initially bare cubic TaN(100), after adsorbing 2.6 O per nm², 0.77 nm² cell
functional: r2SCAN+rVV10
remark: a rebuilt layer, which a real surface needn't reach; from a provisional projection; r2SCAN+rVV10's magnetism here may be an artefact; the starting surface has a lower form
O-Ta ICOHP (avg.), added O attached to 1 Ta: -12.72 eV
⟨ICOBI⟩(O–Ta), added O, CN_Ta = 1: 2.03